Zn2HgS2Te (I-4m2) (at 1.5 GPa) was studied in GGA-PBEsol, where its volume per atom equals 23.4 Å³ per atom.